DFT results

At the GFN1-xTB (tight binding) level, Ti₃N (P6₃22) shows a stiffness matrix element C44 of 70.74 GPa, a ν (Hill average) of 0.336, a polycrystalline longitudinal sound velocity of 7.606 km s⁻¹, a transverse elastic wave velocity in the polycrystal of 3.778 km s⁻¹ and an elastic Debye temperature θ_D of 527.5 K.

At the DFT (PBEsol) level, CaAu₅ (P6/mmm) shows a stiffness matrix element C44 of 26.51 GPa, a ν (Hill average) of 0.361, a polycrystalline longitudinal sound velocity of 3.475 km s⁻¹, a transverse elastic wave velocity in the polycrystal of 1.620 km s⁻¹ and an elastic Debye temperature θ_D of 199.8 K.

According to rigid-ion Morse (force field), Mg₂ZrSnO₆ (R3) has a stiffness matrix element C44 of 110.3 GPa, a ν (Hill average) of 0.274, a polycrystalline longitudinal sound velocity of 7.823 km s⁻¹, a transverse elastic wave velocity in the polycrystal of 4.363 km s⁻¹ and an elastic Debye temperature θ_D of 641.1 K.

According to MACE-MPA-0 (machine-learned potential), PbCrF6 (I4/m) (remark: doubtful) has a stiffness matrix element C44 of 10.48 GPa, a ν (Hill average) of 0.235, a polycrystalline longitudinal sound velocity of 3.999 km s⁻¹, a transverse elastic wave velocity in the polycrystal of 2.355 km s⁻¹ and an elastic Debye temperature θ_D of 282.8 K.

According to MACE-MPA-0 (machine-learned potential), FePtNiCu (I4̄m2) has a stiffness matrix element C44 of 113.5 GPa, a ν (Hill average) of 0.319, a polycrystalline longitudinal sound velocity of 5.022 km s⁻¹, a transverse elastic wave velocity in the polycrystal of 2.589 km s⁻¹ and an elastic Debye temperature θ_D of 369.1 K.

At the DFT (PBEsol) level, LiHfPd₂ (Fm3̄m) shows a stiffness matrix element C44 of 37.12 GPa and a ν (Hill average) of 0.456.

At the MACE-MPA-0 (machine-learned potential) level, Ca₂TaSnO₆ (R3) shows a stiffness matrix element C44 of 34.54 GPa, a ν (Hill average) of 0.315, a polycrystalline longitudinal sound velocity of 5.171 km s⁻¹, a transverse elastic wave velocity in the polycrystal of 2.689 km s⁻¹ and an elastic Debye temperature θ_D of 370.3 K.

According to MACE-MPA-0 (machine-learned potential), V₄NbCN₄ (R3m) has a stiffness matrix element C44 of 103.2 GPa, a ν (Hill average) of 0.351, a polycrystalline longitudinal sound velocity of 7.991 km s⁻¹, a transverse elastic wave velocity in the polycrystal of 3.830 km s⁻¹ and an elastic Debye temperature θ_D of 613.5 K.

At the PET-OMat-S (machine-learned potential) level, Ga₃AlBAs₅ (R3m) shows a stiffness matrix element C44 of 38.20 GPa, a ν (Hill average) of 0.243, a hardness (Vickers, empirical estimate) of 6.338 GPa, a polycrystalline longitudinal sound velocity of 5.107 km s⁻¹, a transverse elastic wave velocity in the polycrystal of 2.975 km s⁻¹ and an elastic Debye temperature θ_D of 351.9 K.

According to r2SCAN meta-GGA, In5GaP3Sb3 (P3m1) has a stiffness matrix element C44 of 24.47 GPa, a ν (Hill average) of 0.283, a hardness (Vickers, empirical estimate) of 4.207 GPa, a polycrystalline longitudinal sound velocity of 4.201 km s⁻¹, a transverse elastic wave velocity in the polycrystal of 2.312 km s⁻¹ and an elastic Debye temperature θ_D of 249.0 K.

At the PET-OMAD-S (machine-learned potential) level, Nb5Cu3 (P4/mmm) shows a stiffness matrix element C44 of 72.67 GPa, a ν (Hill average) of 0.406, a polycrystalline longitudinal sound velocity of 4.849 km s⁻¹, a transverse elastic wave velocity in the polycrystal of 1.933 km s⁻¹ and an elastic Debye temperature θ_D of 262.6 K.

According to EAM (force field), Ti₂TaMoNi₂ (P4mm) (remark: doubtful: it relaxed to a cell whose proportions differ from the given one's by over 8%) has a stiffness matrix element C44 of 83.13 GPa, a ν (Hill average) of 0.341, a polycrystalline longitudinal sound velocity of 4.850 km s⁻¹, a transverse elastic wave velocity in the polycrystal of 2.381 km s⁻¹ and an elastic Debye temperature θ_D of 321.4 K.

At the MACE-MPA-0 (machine-learned potential) level, Ce₂PdRh₅B₂ (I4/mmm) shows a stiffness matrix element C44 of 36.39 GPa, a ν (Hill average) of 0.367, a polycrystalline longitudinal sound velocity of 5.035 km s⁻¹, a transverse elastic wave velocity in the polycrystal of 2.307 km s⁻¹ and an elastic Debye temperature θ_D of 312.3 K.

At the PET-MAD-S 1.6 (machine-learned potential) level, BiInF6 (R-3) shows a stiffness matrix element C44 of 27.36 GPa, a ν (Hill average) of 0.175, a polycrystalline longitudinal sound velocity of 2.510 km s⁻¹, a transverse elastic wave velocity in the polycrystal of 1.576 km s⁻¹ and an elastic Debye temperature θ_D of 203.7 K.

At the MACE-MPA-0 (machine-learned potential) level, Ca₂MgS₃ (P3̄m1) shows a stiffness matrix element C44 of 43.60 GPa, a ν (Hill average) of 0.236, a polycrystalline longitudinal sound velocity of 6.629 km s⁻¹, a transverse elastic wave velocity in the polycrystal of 3.895 km s⁻¹ and an elastic Debye temperature θ_D of 462.6 K.

According to SevenNet-0 (machine-learned potential), Zr₂RuSi₃ (P6₃/mmc) has a stiffness matrix element C44 of 39.19 GPa, a ν (Hill average) of 0.373, a polycrystalline longitudinal sound velocity of 5.937 km s⁻¹, a transverse elastic wave velocity in the polycrystal of 2.669 km s⁻¹ and an elastic Debye temperature θ_D of 360.4 K.

At the PET-OMAD-S (machine-learned potential) level, In₅Al₃P₄Sb₄ (R3m) shows a stiffness matrix element C44 of 20.80 GPa, a ν (Hill average) of 0.307, a hardness (Vickers, empirical estimate) of 3.624 GPa, a polycrystalline longitudinal sound velocity of 4.264 km s⁻¹, a transverse elastic wave velocity in the polycrystal of 2.249 km s⁻¹ and an elastic Debye temperature θ_D of 247.4 K.

At the MACE-MPA-0 (machine-learned potential) level, Pb₂MgS₃ (I4/mmm) shows a stiffness matrix element C44 of 2.71 GPa and a ν (Hill average) of 0.332.

According to HSE06 hybrid DFT, HfRh₄Ag₂Si (P4/mmm) has a stiffness matrix element C44 of 57.15 GPa, a ν (Hill average) of 0.386, a polycrystalline longitudinal sound velocity of 4.832 km s⁻¹, a transverse elastic wave velocity in the polycrystal of 2.083 km s⁻¹ and an elastic Debye temperature θ_D of 284.8 K.

According to SevenNet-l3i5 (machine-learned potential), CaZnPH (P6₃mc) has a stiffness matrix element C44 of 34.32 GPa, a ν (Hill average) of 0.261, a polycrystalline longitudinal sound velocity of 5.739 km s⁻¹, a transverse elastic wave velocity in the polycrystal of 3.262 km s⁻¹ and an elastic Debye temperature θ_D of 419.4 K.

At the r2SCAN meta-GGA level, CsGeO₆I (P312) shows a stiffness matrix element C44 of 13.67 GPa, a ν (Hill average) of 0.298, a polycrystalline longitudinal sound velocity of 4.651 km s⁻¹, a transverse elastic wave velocity in the polycrystal of 2.495 km s⁻¹ and an elastic Debye temperature θ_D of 323.9 K.

According to PET-OMat-S (machine-learned potential), Ti₄AlPbC₂ (P6̄m2) has a stiffness matrix element C44 of 83.59 GPa, a ν (Hill average) of 0.210, a polycrystalline longitudinal sound velocity of 6.303 km s⁻¹, a transverse elastic wave velocity in the polycrystal of 3.817 km s⁻¹ and an elastic Debye temperature θ_D of 510.1 K.

At the PET-OMat-S (machine-learned potential) level, BaBe₂MgB₂O₆F₂ (P3̄) shows a stiffness matrix element C44 of 47.60 GPa, a ν (Hill average) of 0.218, a polycrystalline longitudinal sound velocity of 7.137 km s⁻¹, a transverse elastic wave velocity in the polycrystal of 4.284 km s⁻¹ and an elastic Debye temperature θ_D of 643.6 K.

At the HSE06 hybrid DFT level, ScBiTe (P4/nmm) shows a stiffness matrix element C44 of 17.87 GPa, a ν (Hill average) of 0.309, a polycrystalline longitudinal sound velocity of 3.618 km s⁻¹, a transverse elastic wave velocity in the polycrystal of 1.900 km s⁻¹ and an elastic Debye temperature θ_D of 210.9 K.